First-principles data

a-Ga-Zn-O (cation ratio Ga:Zn = 1:1), O atom (bonded to 1 Ga and 2 Zn; 3.28 Å from the defect) at an O vacancy holding one H (charge +1; as H on metal; the missing O was bonded to 1 Ga and 3 Zn; nearest metals Zn at 1.7 Å, Zn at 2.0 Å, Ga at 2.1 Å, Zn at 2.9 Å and Ga at 3.4 Å) | LAK on r2SCAN geometries (remark: such values missed their lab check; a learned potential made the glass) | quadrupole coupling C_Q of ¹⁷O 4.07 MHz
non-crystalline In–Ga–Zn oxide with [In]:[Ga]:[Zn] = 2:3:1, O atom (bonded to 2 In and 1 Ga at 1.84 to 2.12 Å), pristine structure from quench run 7 | HSE06 on r2SCAN geometries (remark: such values missed their lab check; a learned potential made the glass) | quadrupole coupling C_Q of ¹⁷O 5.08 MHz
amorphous In-Ga-Zn oxide (In:Ga:Zn = 1:1:2), O atom (bonded to 1 In, 1 Ga and 2 Zn; 2.74 Å from the defect) at an O vacancy holding one H (charge -1; as H on metal; the missing O was bonded to 2 In and 2 Zn; nearest metals Zn at 1.7 Å, Zn at 2.0 Å, In at 2.1 Å, In at 2.1 Å and In at 3.1 Å) | HSE06 on r2SCAN geometries (remark: such values missed their lab check; a learned potential made the glass; it may ionize in a larger cell; metals trap two of the electrons, and in HSE06 such forms are almost never as stable as charge +1) | quadrupole coupling C_Q of ¹⁷O -3.70 MHz
a-In-Zn-O (cation ratio In:Zn = 5:1), O atom (bonded to 3 In; 3.42 Å from the defect) at interstitial H (charge +1; as a hydroxyl; nearest metals In at 2.6 Å, In at 2.7 Å, In at 2.8 Å, In at 2.9 Å and In at 3.1 Å) | DFT (r2SCAN) (remark: such values missed their lab check; a learned potential made the glass) | quadrupole coupling C_Q of ¹⁷O 6.09 MHz | field-gradient asymmetry η 0.28